Simulation summary

formula	system	method	remark	Ru–O distance between the reacting atoms in the transition state [Å]	Ru–C distance between the reacting atoms in the transition state [Å]
OH-terminated amorphous TiO$_2$ (4.1 OH nm⁻²)	reaction Ru(tmm)(CO)3 → Ru(tmm)(CO)2* + CO (Ru(tmm)(CO)3 = tricarbonyl(trimethylenemethane)ruthenium) at a full inhibitor layer of bis(dimethylamino)dimethylsilane (bound by SiMe2(NMe2)2 + H* → SiC4H12N* + C2H7N; 2.0 per nm²), less one molecule per cell,, surface cell area 1.46 nm²	r2SCAN+rVV10	one patch of a glass that a learned potential made	2.62	2.69